DFT results

- rhombohedral La2SF4 (R-3m, no. 166): r2SCAN ΔH_f -4.06 eV atom⁻¹